scalar-relativistic r2SCAN gives an isolated pair of neutral Ca and Cr atoms (lowest electronic state found, the interaction energy over the bare nuclei's repulsion) (remark: not checked against measurements) a screening function (0.5 Å apart) of 0.0678, a screening function (0.6 Å apart) of 0.0466, a screening function (0.7 Å apart) of 0.0299, a screening function (0.8 Å apart) of 0.0199, a screening function (0.9 Å apart) of 0.0142 and a screening function (1 Å apart) of 0.0102.
scalar-relativistic ωB97M-V predicts that a pair of neutral Cr and I atoms in vacuum (pair energy minus the sum of the isolated-atom energies, lowest state found) (remark: not checked against measurements) has an interaction energy (0.3 Å apart) of 8062.0 eV, an interaction energy (0.35 Å apart) of 5451.2 eV, an interaction energy (0.4 Å apart) of 3836.2 eV, an interaction energy (0.45 Å apart) of 2779.3 eV, an interaction energy (0.5 Å apart) of 2028.3 eV and an interaction energy (0.6 Å apart) of 1099.5 eV.
r2SCAN+rVV10 gives a free-standing (100) film of 6 cation layers cut from antipolar orthorhombic (Pbca) HfO2 (indexed on a 10.0 × 5.2 × 5.0 Å cell, with 1 H2O taken up on each face per 26 Å² cell) (remark: not checked against measurements) a spacing between cation layers 1 and 2 (counted from the surface, mean of both faces) of 2.291 Å, a spacing between cation layers 2 and 3 (counted from the surface, mean of both faces) of 2.690 Å and a spacing between cation layers 3 and 4 (counted from the surface, mean of both faces) of 2.297 Å.
PBEsol on r2SCAN+rVV10 geometries gives a free-standing (0001) film of 6 cation layers cut from wurtzite (P63mc) AlN (2×2 cell, with 4 × (F⁻ added on the positive face and H⁺ added on the negative face) per 33 Å² cell) (remark: not checked against measurements; unsure, as the film's gap is nearly or fully closed in r2SCAN+rVV10; sensitive to the arrangement of H) a vacuum level at the polarization's positive face minus that at its negative face of 5.05 eV.
ωB97M-V//ωB97X-D3(BJ) gives the gas-phase dissociation Ir(EtCp)(C2H4)⁺ → Ir(C2H4)⁺ + EtCp (remark: not checked against measurements) a dissociation energy at 0 K of 4.73 eV.
PW6B95-D3(BJ)//ωB97X-D3(BJ) predicts that the gas-phase reaction MoOCl4 + SiH(OSiH3)3 → MoH(O)Cl3 + SiCl(OSiH3)3 (second reactant: a molecular model of a hydride; surface modeled: silica) (remark: not checked against measurements; part of the path wasn't followed, so the barrier may be higher) has an activation enthalpy at 298 K (from separated reactants, singlet path) of 45.4 kJ/mol.
harmonic transition-state theory on optB88-vdW//rev-vdW-DF2 gives the reaction Si3H8* + I* → SiH3SiH2SiH2* + HI* on Si-terminated ZrSi2(021) (axes c < a < b) (remark: the same calculation in rev-vdW-DF2 missed its lab check on barriers; a pose with a barely broken bond is lower; the barrier may be too low, as DFT didn't follow the whole path) a log10 of the forward rate constant in s⁻¹ (200 °C, per site at unit coverages) of -2.9, a log10 of the forward rate constant in s⁻¹ (300 °C, per site at unit coverages) of -0.2 and a log10 of the forward rate constant in s⁻¹ (400 °C, per site at unit coverages) of 1.7.
r2SCAN+rVV10 predicts that the reaction GeH2(g) → GeH2* (addition to dangling bonds; the Ge atom bridges the two sites) at the two atoms of one dimer (bare Ge and bare Ge) on otherwise H-covered Ge(001) with a (2×1) reconstruction (surface cell area 2.56 nm²) (remark: not checked against measurements) has a reaction energy (from the separated reactants to the product) of -2.72 eV.
RPBE gives Cu diffusion in bulk fcc Al (remark: the same calculation in r2SCAN missed its lab check) a migration barrier of the pair of substitutional Cu and a vacancy on Al sites of 0.51 eV.
rev-vdW-DF2 gives CH3NCH2 adsorbed on Si-terminated tetragonal WSi2(112) (remark: the surface itself rearranges) a zero-point energy change on adsorption of 0.07 eV, a net Bader charge on the adsorbate of -1.29 e, a work function change on adsorption (one adsorbate per 1.24 nm²) of -0.46 eV and a highest harmonic wavenumber of the adsorbate of 2995 cm-1.
ωB97M-V//ωB97X-D3(BJ) gives gaseous FeO(OH) (name: hydroxooxoiron) (remark: a ground state's spin is unsure; spin-contaminated) a O 2p share of the orbital emptied by vertical ionization of 94 %, a Fe 3d share of the orbital emptied by vertical ionization of 5 % and a root-mean-square radius of the orbital emptied by vertical ionization of 1.0 Å.
rev-vdW-DF2//PBE0-D3(BJ) predicts that the gas-phase reaction Al(acac)I2 → AlI2 + acac (acac: acetylacetonate) (remark: not checked against measurements) has a reaction enthalpy at 298 K of 528.9 kJ/mol.